Task: estimate the GGA-PBEsol result for Tl₂MoO₄ (thallium molybdenum oxide) (space group C2).
Answer: computed widest DOS gap near the Fermi level EF 3.033 eV and computed electronic gap between occupied and empty levels 3.033 eV

Q: What does optB88-vdW give for the Hf(Zr) defect in ZrVB₄ (zirconium vanadium boride) (space group P6/mmm) (1 in 4)?
A: The DOS within ~0.4 eV of EF is 0.347 states/eV per atom.

Q: What does GGA-PBEsol give for the (110) facet of Nb₅Mn₄Ru intermetallic (space group P4/mmm) (8.6 Å film)?
A: The work function φ is 4.52 eV.

Task: estimate the HSE result for a (110) film of Ru2Co2NiSi10 (about 9 Å thick (on the ordered crystal's own axes), with V for the outermost Co).
Answer: largest on-site spin moment 2.272 μB

Q: What does MACE-MPA-0 (machine-learned potential) give for the (101) facet of Ni₂AuIn₂ intermetallic (space group P4/mbm) (12.0 Å film)?
A: The surface energy is 0.95 J/m^2.

Q: What does HSE give for the Ta(V) defect in VCuAl intermetallic (space group P4/nmm) (1 in 8)?
A: The energy of substitution is 0.61 eV.

Q: What does PET-OMat-S (machine-learned potential) give for the (11-20) surface of BaNiSn2 (space group R-3m) (8.7 Å film)?
A: The surface energy is 0.58 J/m^2.

Q: What does HSE give for the Cd(Mg) defect (site 2 of 2) in Mg₄ScSe₅ (magnesium scandium selenide) (space group I4/mmm) (1 in 20)?
A: The DOS within ~0.4 eV of EF is 0.184 states/eV per atom.